{"compound": "gas-phase protolysis Ti(CH3)2Cp2 + HCOOH → Ti(HCOO)(CH3)2Cp + CpH", "method": "transition-state theory with Eckart tunneling on r2SCAN-D4//ωB97X-D3(BJ)", "remark": "the same calculation in ωB97M-V missed its lab check on rates; part of the path wasn't followed, so the barrier may be higher", "log₁₀ of the second-order rate constant (cm³ molecule⁻¹ s⁻¹) in the infinite-pressure limit at 100 °C": -23.9, "log₁₀ of the second-order rate constant (cm³ molecule⁻¹ s⁻¹) in the infinite-pressure limit at 200 °C": -22.1, "log₁₀ of the second-order rate constant (cm³ molecule⁻¹ s⁻¹) in the infinite-pressure limit at 300 °C": -20.8, "log₁₀ of the second-order rate constant (cm³ molecule⁻¹ s⁻¹) in the infinite-pressure limit at 400 °C": -19.8}
{"compound": "gas-phase ligand exchange NiCp(NO) + AlCl3 → NiCl(NO) + AlCpCl2", "method": "transition-state theory with Eckart tunneling on PBE0-D3(BJ)//ωB97X-D3(BJ)", "remark": "not checked against measurements; in ωB97M-V at 300 °C it's limited by the products' separation, so only an upper bound; spin-contaminated; one step's saddle wasn't found in DFT; overstated, as the saddle lies below the reactants", "log₁₀ of the second-order rate constant (cm³ molecule⁻¹ s⁻¹) in the infinite-pressure limit at 100 °C": -19.9, "log₁₀ of the second-order rate constant (cm³ molecule⁻¹ s⁻¹) in the infinite-pressure limit at 200 °C": -17.4, "log₁₀ of the second-order rate constant (cm³ molecule⁻¹ s⁻¹) in the infinite-pressure limit at 300 °C": -15.8, "log₁₀ of the second-order rate constant (cm³ molecule⁻¹ s⁻¹) in the infinite-pressure limit at 400 °C": -14.6}
{"compound": "the gas-phase ligand exchange Rh(Me-amd)(CO)2 + Si2H6 → RhH(CO)2 + CH3NC(CH3)N(CH3)SiH2SiH3", "system": "Me-amd: N,N'-dimethylacetamidinate", "method": "transition-state theory with Eckart tunneling on PW6B95-D3(BJ)//ωB97X-D3(BJ)", "remark": "not checked against measurements", "log₁₀ of the second-order rate constant (cm³ molecule⁻¹ s⁻¹) in the infinite-pressure limit at 100 °C": -21.0, "log₁₀ of the second-order rate constant (cm³ molecule⁻¹ s⁻¹) in the infinite-pressure limit at 200 °C": -19.8, "log₁₀ of the second-order rate constant (cm³ molecule⁻¹ s⁻¹) in the infinite-pressure limit at 300 °C": -18.9, "log₁₀ of the second-order rate constant (cm³ molecule⁻¹ s⁻¹) in the infinite-pressure limit at 400 °C": -18.3}
{"compound": "gas-phase oxidative addition TaHCp2 + CH3OH → TaH2(CH3O)Cp2", "method": "transition-state theory with Eckart tunneling on r2SCAN-D4//ωB97X-D3(BJ)", "remark": "the same calculation in ωB97M-V missed its lab check on rates; needs a change of spin, so may be far slower; may be far slower at low pressure; a path in another spin may be far faster; strong spin-orbit coupling is left out", "log10 of the singlet-channel high-pressure limiting rate coefficient in cm³ molecule⁻¹ s⁻¹ at 100 °C": -13.7, "log10 of the singlet-channel high-pressure limiting rate coefficient in cm³ molecule⁻¹ s⁻¹ at 200 °C": -14.0, "log10 of the singlet-channel high-pressure limiting rate coefficient in cm³ molecule⁻¹ s⁻¹ at 300 °C": -14.1, "log10 of the singlet-channel high-pressure limiting rate coefficient in cm³ molecule⁻¹ s⁻¹ at 400 °C": -14.2}
{"compound": "gas-phase formation of Al(OH)₂Cl and CH₄ from Al(CH₃)(OH)Cl and H₂O by protonolysis", "method": "transition-state theory with Eckart tunneling on ωB97M-V//ωB97X-D3(BJ)", "remark": "this method missed its lab check on rates", "log₁₀ of the second-order rate constant (cm³ molecule⁻¹ s⁻¹) in the infinite-pressure limit at 100 °C": -13.5, "log₁₀ of the second-order rate constant (cm³ molecule⁻¹ s⁻¹) in the infinite-pressure limit at 200 °C": -13.5, "log₁₀ of the second-order rate constant (cm³ molecule⁻¹ s⁻¹) in the infinite-pressure limit at 300 °C": -13.5, "log₁₀ of the second-order rate constant (cm³ molecule⁻¹ s⁻¹) in the infinite-pressure limit at 400 °C": -13.4}
{"compound": "the gas-phase abstraction Ni(dmap)2 + CH3 → Ni(CH3N(CH3)CH2CH(CH2)O)(dmap) + CH4", "system": "dmap: 1-dimethylamino-2-propoxide", "method": "transition-state theory with Eckart tunneling on r2SCAN-D4//ωB97X-D3(BJ)", "remark": "not checked against measurements", "log₁₀ of the second-order rate constant (cm³ molecule⁻¹ s⁻¹) in the infinite-pressure limit at 100 °C": -17.7, "log₁₀ of the second-order rate constant (cm³ molecule⁻¹ s⁻¹) in the infinite-pressure limit at 200 °C": -16.9, "log₁₀ of the second-order rate constant (cm³ molecule⁻¹ s⁻¹) in the infinite-pressure limit at 300 °C": -16.3, "log₁₀ of the second-order rate constant (cm³ molecule⁻¹ s⁻¹) in the infinite-pressure limit at 400 °C": -15.8}
{"compound": "Pt(CH₃)₂(cod)(g) + AlI₃(g) → Pt(CH₃)(cod)I(g) + Al(CH₃)I₂(g)", "system": "cod: 1,5-cyclooctadiene", "method": "transition-state theory with Eckart tunneling on r2SCAN-D4//ωB97X-D3(BJ)", "remark": "not checked against measurements; part of the path wasn't followed, so the barrier may be higher; overstated, as the saddle lies below the reactants", "log₁₀ of the second-order rate constant (cm³ molecule⁻¹ s⁻¹) in the infinite-pressure limit at 100 °C": -10.0, "log₁₀ of the second-order rate constant (cm³ molecule⁻¹ s⁻¹) in the infinite-pressure limit at 200 °C": -11.1, "log₁₀ of the second-order rate constant (cm³ molecule⁻¹ s⁻¹) in the infinite-pressure limit at 300 °C": -12.0, "log₁₀ of the second-order rate constant (cm³ molecule⁻¹ s⁻¹) in the infinite-pressure limit at 400 °C": -12.7}
{"compound": "the gas-phase protolysis Ta(CH3)Cl2I2 + HI → TaCl2I3 + CH4", "method": "transition-state theory with Eckart tunneling on CCSD(T)//ωB97X-D3(BJ)", "remark": "the same calculation in ωB97M-V missed its lab check on rates; its basis overbinds saddles with such heavy atoms, so the barrier is probably too low", "log₁₀ of the second-order rate constant (cm³ molecule⁻¹ s⁻¹) in the infinite-pressure limit at 100 °C": -18.8, "log₁₀ of the second-order rate constant (cm³ molecule⁻¹ s⁻¹) in the infinite-pressure limit at 200 °C": -17.9, "log₁₀ of the second-order rate constant (cm³ molecule⁻¹ s⁻¹) in the infinite-pressure limit at 300 °C": -17.3, "log₁₀ of the second-order rate constant (cm³ molecule⁻¹ s⁻¹) in the infinite-pressure limit at 400 °C": -16.8}
{"compound": "gas-phase formation of SiH₂ClOC(CH₃)(O) and HCl from SiH₂Cl₂ and CH₃C(O)OH by protonolysis", "method": "transition-state theory with Eckart tunneling on PW6B95-D3(BJ)//ωB97X-D3(BJ)", "remark": "the same calculation in ωB97M-V missed its lab check on rates", "log₁₀ of the second-order rate constant (cm³ molecule⁻¹ s⁻¹) in the infinite-pressure limit at 100 °C": -22.2, "log₁₀ of the second-order rate constant (cm³ molecule⁻¹ s⁻¹) in the infinite-pressure limit at 200 °C": -20.7, "log₁₀ of the second-order rate constant (cm³ molecule⁻¹ s⁻¹) in the infinite-pressure limit at 300 °C": -19.7, "log₁₀ of the second-order rate constant (cm³ molecule⁻¹ s⁻¹) in the infinite-pressure limit at 400 °C": -19.0}
{"compound": "gas-phase insertion reaction of GeH₂ with NbF₅ giving Nb(GeH₂F)F₄", "method": "transition-state theory with Eckart tunneling on PW6B95-D3(BJ)//ωB97X-D3(BJ)", "remark": "the same calculation in ωB97M-V missed its lab check on rates; in ωB97M-V at 300 °C it's limited by collisions, so only an upper bound; overstated, as the saddle lies below the reactants; may be far slower at low pressure", "log₁₀ of the second-order rate constant (cm³ molecule⁻¹ s⁻¹) in the infinite-pressure limit at 100 °C": -9.5, "log₁₀ of the second-order rate constant (cm³ molecule⁻¹ s⁻¹) in the infinite-pressure limit at 200 °C": -9.5, "log₁₀ of the second-order rate constant (cm³ molecule⁻¹ s⁻¹) in the infinite-pressure limit at 300 °C": -9.4, "log₁₀ of the second-order rate constant (cm³ molecule⁻¹ s⁻¹) in the infinite-pressure limit at 400 °C": -9.4}
{"compound": "gas-phase ligand exchange Ti(CH3)2Cp2 + SiH2Cl2 → Ti(CH3)Cp2Cl + SiH2ClCH3", "method": "transition-state theory with Eckart tunneling on PW6B95-D3(BJ)//ωB97X-D3(BJ)", "remark": "not checked against measurements; part of the path wasn't followed, so the barrier may be higher", "log₁₀ of the second-order rate constant (cm³ molecule⁻¹ s⁻¹) in the infinite-pressure limit at 100 °C": -21.5, "log₁₀ of the second-order rate constant (cm³ molecule⁻¹ s⁻¹) in the infinite-pressure limit at 200 °C": -20.2, "log₁₀ of the second-order rate constant (cm³ molecule⁻¹ s⁻¹) in the infinite-pressure limit at 300 °C": -19.4, "log₁₀ of the second-order rate constant (cm³ molecule⁻¹ s⁻¹) in the infinite-pressure limit at 400 °C": -18.8}
{"compound": "gas-phase formation of Sn(CH₃)(NH₂)₃ and CH₄ from Sn(CH₃)₂(NH₂)₂ and NH₃ by protonolysis", "method": "transition-state theory with Eckart tunneling on PBE0-D3(BJ)//ωB97X-D3(BJ)", "remark": "the same calculation in ωB97M-V missed its lab check on rates", "log₁₀ of the second-order rate constant (cm³ molecule⁻¹ s⁻¹) in the infinite-pressure limit at 100 °C": -34.0, "log₁₀ of the second-order rate constant (cm³ molecule⁻¹ s⁻¹) in the infinite-pressure limit at 200 °C": -29.8, "log₁₀ of the second-order rate constant (cm³ molecule⁻¹ s⁻¹) in the infinite-pressure limit at 300 °C": -26.9, "log₁₀ of the second-order rate constant (cm³ molecule⁻¹ s⁻¹) in the infinite-pressure limit at 400 °C": -24.8}
{"compound": "gas-phase formation of MoO(OH)₄ and HCl from MoO(OH)₃Cl and H₂O by protonolysis", "method": "transition-state theory with Eckart tunneling on PW6B95-D3(BJ)//ωB97X-D3(BJ)", "remark": "the same calculation in ωB97M-V missed its lab check on rates", "log₁₀ of the second-order rate constant (cm³ molecule⁻¹ s⁻¹) in the infinite-pressure limit at 100 °C": -15.8, "log₁₀ of the second-order rate constant (cm³ molecule⁻¹ s⁻¹) in the infinite-pressure limit at 200 °C": -15.4, "log₁₀ of the second-order rate constant (cm³ molecule⁻¹ s⁻¹) in the infinite-pressure limit at 300 °C": -15.1, "log₁₀ of the second-order rate constant (cm³ molecule⁻¹ s⁻¹) in the infinite-pressure limit at 400 °C": -14.8}
{"compound": "gas-phase protolysis Co(EtCp)2 + HCl → Co(EtCp)Cl + EtCpH", "system": "EtCpH: 1-ethylcyclopentadiene", "method": "transition-state theory with Eckart tunneling on PBE0-D3(BJ)//ωB97X-D3(BJ)", "remark": "the same calculation in ωB97M-V missed its lab check on rates; part of the path wasn't followed, so the barrier may be higher; needs a change of spin, so may be far slower", "log10 k at 100 °C (quartet path, high-pressure limit, k in cm³ molecule⁻¹ s⁻¹)": -18.4, "log10 k at 200 °C (quartet path, high-pressure limit, k in cm³ molecule⁻¹ s⁻¹)": -17.2, "log10 k at 300 °C (quartet path, high-pressure limit, k in cm³ molecule⁻¹ s⁻¹)": -16.4, "log10 k at 400 °C (quartet path, high-pressure limit, k in cm³ molecule⁻¹ s⁻¹)": -15.8}
{"compound": "gas-phase reaction MoO2(acac)2 + cyclo[NHSiH2NHSiH2] → MoO2(cyclo[NSiH2NHSiH2])(acac) + Hacac", "system": "second reactant: a molecular model of a silazane ring of two Si; surface modeled: silicon nitride; Hacac: acetylacetone (enol), acac: acetylacetonate", "method": "transition-state theory with Eckart tunneling on r2SCAN-D4//ωB97X-D3(BJ) (ωB97X-V for some structures)", "remark": "not checked against measurements; a structure keeps a stray imaginary mode", "log₁₀ of the second-order rate constant (cm³ molecule⁻¹ s⁻¹) in the infinite-pressure limit at 100 °C": -16.2, "log₁₀ of the second-order rate constant (cm³ molecule⁻¹ s⁻¹) in the infinite-pressure limit at 200 °C": -16.1, "log₁₀ of the second-order rate constant (cm³ molecule⁻¹ s⁻¹) in the infinite-pressure limit at 300 °C": -16.0, "log₁₀ of the second-order rate constant (cm³ molecule⁻¹ s⁻¹) in the infinite-pressure limit at 400 °C": -15.9}
{"compound": "gas-phase formation of WH₃(O)F and HF from WH₂(O)F₂ and H₂ by protonolysis", "method": "transition-state theory with Eckart tunneling on ωB97M-V//ωB97X-D3(BJ) (ωB97X-V for some structures)", "remark": "this method missed its lab check on rates", "log₁₀ of the second-order rate constant (cm³ molecule⁻¹ s⁻¹) in the infinite-pressure limit at 100 °C": -28.0, "log₁₀ of the second-order rate constant (cm³ molecule⁻¹ s⁻¹) in the infinite-pressure limit at 200 °C": -24.6, "log₁₀ of the second-order rate constant (cm³ molecule⁻¹ s⁻¹) in the infinite-pressure limit at 300 °C": -22.5, "log₁₀ of the second-order rate constant (cm³ molecule⁻¹ s⁻¹) in the infinite-pressure limit at 400 °C": -20.9}
{"compound": "gas-phase formation of Rh(CH₃O)₂F₄ and HF from Rh(CH₃O)F₅ and CH₃OH by protonolysis", "method": "transition-state theory with Eckart tunneling on ωB97M-V//ωB97X-D3(BJ)", "remark": "this method missed its lab check on rates; spin-contaminated; a ground state's spin is unsure; needs a change of spin, so may be far slower; another path, which needs no crossing of spins, may set the rate; overstated, as the saddle lies below the reactants", "log10 k at 100 °C (quartet path, high-pressure limit, k in cm³ molecule⁻¹ s⁻¹)": -9.8, "log10 k at 200 °C (quartet path, high-pressure limit, k in cm³ molecule⁻¹ s⁻¹)": -10.3, "log10 k at 300 °C (quartet path, high-pressure limit, k in cm³ molecule⁻¹ s⁻¹)": -10.7, "log10 k at 400 °C (quartet path, high-pressure limit, k in cm³ molecule⁻¹ s⁻¹)": -11.0}
{"compound": "gas-phase protolysis of bis(ethylene)(cyclopentadienyl)rhodium(I) with CH₃SH to Rh(C₂H₄)₂(CH₃S) + CpH", "method": "transition-state theory with Eckart tunneling on ωB97M-V//ωB97X-D3(BJ)", "remark": "this method missed its lab check on rates; part of the path wasn't followed, so the barrier may be higher", "log₁₀ of the second-order rate constant (cm³ molecule⁻¹ s⁻¹) in the infinite-pressure limit at 100 °C": -30.8, "log₁₀ of the second-order rate constant (cm³ molecule⁻¹ s⁻¹) in the infinite-pressure limit at 200 °C": -27.4, "log₁₀ of the second-order rate constant (cm³ molecule⁻¹ s⁻¹) in the infinite-pressure limit at 300 °C": -25.1, "log₁₀ of the second-order rate constant (cm³ molecule⁻¹ s⁻¹) in the infinite-pressure limit at 400 °C": -23.5}
{"compound": "metathesis reaction MoF₆ + GeH₄ → MoHF₅ + GeH₃F in the gas phase", "method": "transition-state theory with Eckart tunneling on r2SCAN-D4//ωB97X-D3(BJ)", "remark": "not checked against measurements", "log₁₀ of the second-order rate constant (cm³ molecule⁻¹ s⁻¹) in the infinite-pressure limit at 100 °C": -29.2, "log₁₀ of the second-order rate constant (cm³ molecule⁻¹ s⁻¹) in the infinite-pressure limit at 200 °C": -25.7, "log₁₀ of the second-order rate constant (cm³ molecule⁻¹ s⁻¹) in the infinite-pressure limit at 300 °C": -23.4, "log₁₀ of the second-order rate constant (cm³ molecule⁻¹ s⁻¹) in the infinite-pressure limit at 400 °C": -21.8}
{"compound": "gas-phase formation of CH₃SiH(CH₃)PH₂ and CH₄ from SiH(CH₃)₃ and PH₃ by protonolysis", "method": "transition-state theory with Eckart tunneling on r2SCAN-D4//ωB97X-D3(BJ)", "remark": "the same calculation in ωB97M-V missed its lab check on rates", "log₁₀ of the second-order rate constant (cm³ molecule⁻¹ s⁻¹) in the infinite-pressure limit at 100 °C": -49.0, "log₁₀ of the second-order rate constant (cm³ molecule⁻¹ s⁻¹) in the infinite-pressure limit at 200 °C": -41.5, "log₁₀ of the second-order rate constant (cm³ molecule⁻¹ s⁻¹) in the infinite-pressure limit at 300 °C": -36.5, "log₁₀ of the second-order rate constant (cm³ molecule⁻¹ s⁻¹) in the infinite-pressure limit at 400 °C": -33.0}
{"compound": "gas-phase silylation Ir(Me-amd)(CO)2 + Si2H6 → Ir(SiH3)(CO)2 + SiH3N(C(CH3)(NCH3))(CH3)", "system": "Me-amd: N,N'-dimethylacetamidinate", "method": "transition-state theory with Eckart tunneling on PW6B95-D3(BJ)//ωB97X-D3(BJ)", "remark": "not checked against measurements", "log₁₀ of the second-order rate constant (cm³ molecule⁻¹ s⁻¹) in the infinite-pressure limit at 100 °C": -21.0, "log₁₀ of the second-order rate constant (cm³ molecule⁻¹ s⁻¹) in the infinite-pressure limit at 200 °C": -19.8, "log₁₀ of the second-order rate constant (cm³ molecule⁻¹ s⁻¹) in the infinite-pressure limit at 300 °C": -19.0, "log₁₀ of the second-order rate constant (cm³ molecule⁻¹ s⁻¹) in the infinite-pressure limit at 400 °C": -18.4}
{"compound": "gas-phase oxygen atom transfer reaction MoBr₄ + N₂O → MoOBr₄ + N₂", "method": "transition-state theory with Eckart tunneling on PBE0-D3(BJ)//ωB97X-D3(BJ)", "remark": "the same calculation in ωB97M-V missed its lab check on rates; spin-contaminated; needs a change of spin, so may be far slower; a path in another spin may be far faster; a far lower saddle may exist", "log10 of the singlet-channel high-pressure limiting rate coefficient in cm³ molecule⁻¹ s⁻¹ at 100 °C": -33.2, "log10 of the singlet-channel high-pressure limiting rate coefficient in cm³ molecule⁻¹ s⁻¹ at 200 °C": -29.0, "log10 of the singlet-channel high-pressure limiting rate coefficient in cm³ molecule⁻¹ s⁻¹ at 300 °C": -26.2, "log10 of the singlet-channel high-pressure limiting rate coefficient in cm³ molecule⁻¹ s⁻¹ at 400 °C": -24.2}
{"compound": "the gas-phase abstraction Ru(C2H5)Cp(CO)2 + O → Ru(C2H4)Cp(CO)2 + OH", "method": "transition-state theory with Eckart tunneling on PBE0-D3(BJ)//ωB97X-D3(BJ)", "remark": "not checked against measurements", "log₁₀ of the second-order rate constant (cm³ molecule⁻¹ s⁻¹) in the infinite-pressure limit at 100 °C": -10.8, "log₁₀ of the second-order rate constant (cm³ molecule⁻¹ s⁻¹) in the infinite-pressure limit at 200 °C": -11.1, "log₁₀ of the second-order rate constant (cm³ molecule⁻¹ s⁻¹) in the infinite-pressure limit at 300 °C": -11.3, "log₁₀ of the second-order rate constant (cm³ molecule⁻¹ s⁻¹) in the infinite-pressure limit at 400 °C": -11.4}
{"compound": "the gas-phase oxidative addition Mo(CH2CHCHCH2)2 + CH3CH2I → Mo(CH2CHCHCH2)2(C2H5)I", "method": "transition-state theory with Eckart tunneling on ωB97M-V//ωB97X-D3(BJ)", "remark": "this method missed its lab check on rates; needs a change of spin, so may be far slower; may be far slower at low pressure; backside and radical paths weren't searched", "log10 of the singlet-channel high-pressure limiting rate coefficient in cm³ molecule⁻¹ s⁻¹ at 100 °C": -17.8, "log10 of the singlet-channel high-pressure limiting rate coefficient in cm³ molecule⁻¹ s⁻¹ at 200 °C": -17.5, "log10 of the singlet-channel high-pressure limiting rate coefficient in cm³ molecule⁻¹ s⁻¹ at 300 °C": -17.3, "log10 of the singlet-channel high-pressure limiting rate coefficient in cm³ molecule⁻¹ s⁻¹ at 400 °C": -17.1}
{"compound": "the gas-phase abstraction Cu(dmap)2 + OH → Cu(CH3N(CH2)CH2CH(CH3)O)(dmap) + H2O", "system": "dmap: 1-dimethylamino-2-propoxide", "method": "transition-state theory with Eckart tunneling on ωB97M-V//ωB97X-D3(BJ)", "remark": "not checked against measurements; spin-contaminated; overstated, as the saddle lies below the reactants", "log₁₀ of the second-order rate constant (cm³ molecule⁻¹ s⁻¹) in the infinite-pressure limit at 100 °C": -12.4, "log₁₀ of the second-order rate constant (cm³ molecule⁻¹ s⁻¹) in the infinite-pressure limit at 200 °C": -12.7, "log₁₀ of the second-order rate constant (cm³ molecule⁻¹ s⁻¹) in the infinite-pressure limit at 300 °C": -12.9, "log₁₀ of the second-order rate constant (cm³ molecule⁻¹ s⁻¹) in the infinite-pressure limit at 400 °C": -13.1}
{"compound": "gas-phase protolysis MoH2(EtCp)2 + N2H4 → MoH(NH2NH)(EtCp)2 + H2", "method": "transition-state theory with Eckart tunneling on r2SCAN-D4//ωB97X-D3(BJ)", "remark": "the same calculation in ωB97M-V missed its lab check on rates", "log₁₀ of the second-order rate constant (cm³ molecule⁻¹ s⁻¹) in the infinite-pressure limit at 100 °C": -46.9, "log₁₀ of the second-order rate constant (cm³ molecule⁻¹ s⁻¹) in the infinite-pressure limit at 200 °C": -40.1, "log₁₀ of the second-order rate constant (cm³ molecule⁻¹ s⁻¹) in the infinite-pressure limit at 300 °C": -35.7, "log₁₀ of the second-order rate constant (cm³ molecule⁻¹ s⁻¹) in the infinite-pressure limit at 400 °C": -32.6}
{"compound": "the gas-phase silylation Ti(CH3)Cl3 + SiH2Cl2 → Ti(SiHCl2)Cl3 + CH4", "method": "transition-state theory with Eckart tunneling on r2SCAN-D4//ωB97X-D3(BJ)", "remark": "not checked against measurements", "log₁₀ of the second-order rate constant (cm³ molecule⁻¹ s⁻¹) in the infinite-pressure limit at 100 °C": -28.9, "log₁₀ of the second-order rate constant (cm³ molecule⁻¹ s⁻¹) in the infinite-pressure limit at 200 °C": -26.1, "log₁₀ of the second-order rate constant (cm³ molecule⁻¹ s⁻¹) in the infinite-pressure limit at 300 °C": -24.2, "log₁₀ of the second-order rate constant (cm³ molecule⁻¹ s⁻¹) in the infinite-pressure limit at 400 °C": -22.9}
{"compound": "metathesis reaction Co(CH₂CHCH₂)(CO)₃ + Al(C₂H₅)₃ → Co(C₂H₅)(CO)₃ + Al(CH₂CHCH₂)(C₂H₅)₂ in the gas phase", "method": "transition-state theory with Eckart tunneling on ωB97M-V//ωB97X-D3(BJ)", "remark": "not checked against measurements; a lower saddle may exist", "log₁₀ of the second-order rate constant (cm³ molecule⁻¹ s⁻¹) in the infinite-pressure limit at 100 °C": -24.3, "log₁₀ of the second-order rate constant (cm³ molecule⁻¹ s⁻¹) in the infinite-pressure limit at 200 °C": -22.7, "log₁₀ of the second-order rate constant (cm³ molecule⁻¹ s⁻¹) in the infinite-pressure limit at 300 °C": -21.6, "log₁₀ of the second-order rate constant (cm³ molecule⁻¹ s⁻¹) in the infinite-pressure limit at 400 °C": -20.7}
{"compound": "the gas-phase reaction Hf(MeCp)2(CH3)2 + Si(OH)(NH2)3 → Hf(OSi(NH2)3)(MeCp)2(CH3) + CH4", "system": "second reactant: a molecular model of a silanol on nitride; surface modeled: silicon nitride", "method": "transition-state theory with Eckart tunneling on ωB97M-V//ωB97X-D3(BJ)", "remark": "not checked against measurements", "log₁₀ of the second-order rate constant (cm³ molecule⁻¹ s⁻¹) in the infinite-pressure limit at 100 °C": -19.1, "log₁₀ of the second-order rate constant (cm³ molecule⁻¹ s⁻¹) in the infinite-pressure limit at 200 °C": -18.9, "log₁₀ of the second-order rate constant (cm³ molecule⁻¹ s⁻¹) in the infinite-pressure limit at 300 °C": -18.7, "log₁₀ of the second-order rate constant (cm³ molecule⁻¹ s⁻¹) in the infinite-pressure limit at 400 °C": -18.6}
{"compound": "gas-phase reaction Hf(CH3O)(MeCp)2(CH3) + Si(NH2)4 → Hf(CH3O)(MeCp)(CH3)(NH2) + Si(NH2)3(cyclo[C(CH3)CHCHCHCH])", "system": "second reactant: a molecular model of an amino group; surface modeled: silicon nitride", "method": "transition-state theory with Eckart tunneling on ωB97M-V//ωB97X-D3(BJ)", "remark": "not checked against measurements; another of the model's groups binds in the highest saddle, which may lie too low", "log₁₀ of the second-order rate constant (cm³ molecule⁻¹ s⁻¹) in the infinite-pressure limit at 100 °C": -34.4, "log₁₀ of the second-order rate constant (cm³ molecule⁻¹ s⁻¹) in the infinite-pressure limit at 200 °C": -30.8, "log₁₀ of the second-order rate constant (cm³ molecule⁻¹ s⁻¹) in the infinite-pressure limit at 300 °C": -28.4, "log₁₀ of the second-order rate constant (cm³ molecule⁻¹ s⁻¹) in the infinite-pressure limit at 400 °C": -26.7}
{"compound": "the gas-phase protolysis Pt(OH)F5 + H2O → Pt(OH)2F4 + HF", "method": "transition-state theory with Eckart tunneling on PW6B95-D3(BJ)//ωB97X-D3(BJ)", "remark": "the same calculation in ωB97M-V missed its lab check on rates; strong spin-orbit coupling is left out", "log₁₀ of the second-order rate constant (cm³ molecule⁻¹ s⁻¹) in the infinite-pressure limit at 100 °C": -19.0, "log₁₀ of the second-order rate constant (cm³ molecule⁻¹ s⁻¹) in the infinite-pressure limit at 200 °C": -17.6, "log₁₀ of the second-order rate constant (cm³ molecule⁻¹ s⁻¹) in the infinite-pressure limit at 300 °C": -16.6, "log₁₀ of the second-order rate constant (cm³ molecule⁻¹ s⁻¹) in the infinite-pressure limit at 400 °C": -16.0}
{"compound": "gas-phase abstraction reaction between Zr(N(CH₃)₂)4 and hydrogen atoms producing Zr(CH₃NCH₂)(N(CH₃)₂)3 plus H₂", "method": "transition-state theory with Eckart tunneling on ωB97M-V//ωB97X-D3(BJ)", "remark": "not checked against measurements", "log₁₀ of the second-order rate constant (cm³ molecule⁻¹ s⁻¹) in the infinite-pressure limit at 100 °C": -11.9, "log₁₀ of the second-order rate constant (cm³ molecule⁻¹ s⁻¹) in the infinite-pressure limit at 200 °C": -11.5, "log₁₀ of the second-order rate constant (cm³ molecule⁻¹ s⁻¹) in the infinite-pressure limit at 300 °C": -11.3, "log₁₀ of the second-order rate constant (cm³ molecule⁻¹ s⁻¹) in the infinite-pressure limit at 400 °C": -11.0}